First-principles data

r2SCAN meta-GGA gives an O atom (bonded to 2 In and 1 Zn; 3.16 Å from the defect) at an O vacancy (charge +2; the missing O was bonded to 1 In and 2 Ga; nearest metals Ga at 1.9 Å, Ga at 2.2 Å, In at 2.7 Å, Ga at 3.2 Å and Zn at 3.5 Å) in amorphous InGaZnO4 of low density (5.24 g/cm³) (remark: such values missed their lab check; a learned potential made the glass) a quadrupole coupling C_Q of ¹⁷O of 5.66 MHz and a field-gradient asymmetry η of 0.47.